First-principles data

At the Ziman's formula (on r2SCAN's electron-phonon coupling, with PBEsol's spin-orbit correction) level, hexagonal PaNi3 (P6_3/mmc) shows a phonon-limited TCR at 300 K of 0.355 % per K.
According to Ziman's formula (on r2SCAN's electron-phonon coupling, with PBEsol's spin-orbit correction), tetragonal Hf2Si (I4/mcm) has a phonon-limited TCR at 300 K of 0.367 % per K.
According to Ziman's formula (on r2SCAN's electron-phonon coupling, with PBEsol's spin-orbit correction), Ta4SiC2 (Cmcm) has a phonon-limited TCR at 300 K of 0.388 % per K.
At the Ziman's formula (on r2SCAN's electron-phonon coupling, with PBEsol's spin-orbit correction) level, cubic ScZrOs2 (Fm-3m) shows a phonon-limited TCR at 300 K of 0.367 % per K.
At the Ziman's formula (on r2SCAN's electron-phonon coupling, with PBEsol's spin-orbit correction) level, tetragonal Hf2ZrSb (P4_2/mmc) (spin-orbit: if heavy) shows a phonon-limited TCR at 300 K of 0.345 % per K.
At the Ziman's formula (on r2SCAN's electron-phonon coupling, with PBEsol's spin-orbit correction) level, rhombohedral HfZr2C (R-3m) shows a phonon-limited TCR at 300 K of 0.363 % per K.
According to Ziman's formula (on r2SCAN's electron-phonon coupling, with PBEsol's spin-orbit correction), tetragonal Hf4N5 (I4/m) has a phonon-limited TCR at 300 K of 0.408 % per K.